Computed values

Nb1 Re2 Ta1 (Fm-3m, no. 225)
functional: PBEsol
crystallographic density D_x: 16.84 g cm⁻³
energy above the lowest-energy combination of other phases: 0 meV per atom
N(E_F): 0.28 per eV per atom